With TASK, we obtain for an O vacancy with 2 N in place of 2 O beside it near the interface of amorphous HfO2 on monolayer MoS2 (1.1 Å from interface 1 on the amorphous HfO2 side) (remark: one site in one model; a metastable level in HSE06; involves a charge at which two N have bonded as N2 or its anion; the defect moves or rebonds away from this site; includes a wider rearrangement of the stack; the same calculation in HSE06 missed its lab check) an ε(+5/+4) − E_VBM (monolayer MoS2) of 1.46 eV. With r2SCAN+rVV10, we obtain for interstitial H near the interface of amorphous Al2O3 on monolayer MoS2 (0.3 Å into the monolayer MoS2 from interface 2, bonded to 1 O at charge +1, bonded to 1 S at charge -1) (remark: one site in one model; one charge is only metastable; includes a wider rearrangement of the stack; its depth differs with its charge; the same calculation in HSE06 missed its lab check) an ε(+1/0) − E_VBM (monolayer MoS2) of 4.70 eV and an ε(+1/-1) − E_VBM (monolayer MoS2) of 3.16 eV.